First-principles data

rhombohedral CeHfFe2H6 (cerium hafnium iron hydride) (R-3m, #166)
functional: r2SCAN meta-GGA
3d-projected electron count per Fe site in the occupied bands: 6.9
normalized first moment of the occupied Fe 3d projected density of states about the VBM: -1.69 eV
1s-projected electron count per H site in the occupied bands: 1.1
normalized first moment of the occupied H 1s projected density of states about the VBM: -5.37 eV

Ca2ReN3 (C2/c)
functional: r2SCAN meta-GGA
5d-projected electron count per Re site in the occupied bands: 4.8
mean energy of the filled rhenium 5d states measured from the Fermi level: -5.47 eV
2p-projected electron count per N site in the occupied bands: 4.3
mean energy of the filled nitrogen 2p states measured from the Fermi level: -4.51 eV